SiO₂/4H-SiC(112̄0) interface with one nearby Si atom replaced by C, depth 0.9 Å on the 4H-SiC side of interface 1, 3C+1O coordination by HSE (remark: one site in one model; this method missed its lab check; includes rebonding) → vertical level above valence band of 4H-SiC (charge -1 to 0) 1.78 eV, relaxation energy after the vertical transition (charge -1 to 0) 1.32 eV, mass-weighted displacement ΔQ between the charge states (0/-1) 7.2 amu^½ Å